crystal; system; theory; remark; result
Si3N4 on polar-face Al0.25Ga0.75N; "N atom (bonded to 3 Ga at 1.87 to 1.88 Å; 3.6 Å from the defect's centre; 0.8 Å into the Al0.25Ga0.75N from the interface at the N face (000-1) of Al0.25Ga0.75N) at a Si dangling bond (backed by three N) (charge 0; spin moment 1 μB; 1.0 Å into the amorphous Si3N4 from the interface at the N face (000-1) of Al0.25Ga0.75N) in a stack"; r2SCAN ΔSCF on HSE06 geometries; "atoms' shifts narrowly missed their lab check; one small model of the interface; the mean of any spin-split line"; shift in the nitrogen 1s core-electron binding energy from its mean inside the pristine Al0.25Ga0.75N -0.73 eV
interstitial C at the coincidence interface of NiAl(110) with bcc Ta(110); A = 0.70 nm² per solute, coincidence lattice of 2:3 surface meshes, azimuthal rotation 0°, Ta strained by 0.1% and 0.1%; PBEsol; "not checked against measurements; an idealized interface, with no sites tried inside the Ta"; lowest segregation energy relative to an interstitial site in bulk NiAl (negative = favored) -3.55 eV
GaMe3 adsorbed on dried amorphous SiO2, with strained, exposed Si and 1.4 free OH per nm²; coverage 0.69 per nm², reacted: split into GaC2H6 (on O) and CH3 (on Si), 1 Ga-C bond opened; r2SCAN+rVV10; "this method missed its lab check; one small patch, and a learned potential made the glass; the surface is metastable, as it has a lower form; other products may be lower"; reactive adsorption energy from the gas (negative if exothermic) -3.18 eV
reaction RuCp2(g) + 1/2 [Al(N(CH3)2)3]2(g) → RuAl(s) + 2 CpH(g) + 3 CH3NCH2(g) + 1/2 H2(g); -; ωB97M(2) with measured sublimation enthalpies and rev-vdW-DF2's formation energy of the solid; the same calculation in ωB97M-V missed its lab check; ΔH_r at 298 K 4.86 eV